Simulation summary

intermetallic Ti2Pt2InBi [I-42d, #122], conduction electrons / r²SCAN with spin–orbit coupling (remark: The undoped crystal's own electrons and holes change the coefficient by 10 μV/K or more up to 10¹⁸ per cm³ at 600 K and up to 10²⁰ at 900 K, and the second set's often at heavier doping and lower temperature too. Those values, of which some even have their sign reversed, hang on the gap, and on giving electrons and holes the same relaxation time) / highest power factor over relaxation time (300 K) 18 ×10¹⁰ W/(m K² s) / highest power factor over relaxation time (600 K) 28 ×10¹⁰ W/(m K² s) / highest power factor over relaxation time (900 K) 30 ×10¹⁰ W/(m K² s)